DFT results

When cubic intermetallic TiIrZnGa (space group F-43m) is calculated with hybrid DFT (HSE06), the calculated bandgap is 0.69 eV.
When monoclinic beryllium aluminum hydride BeAlH₅ (space group P2₁) is calculated with DFT (r2SCAN), the formation energy per atom is -0.07 eV per atom.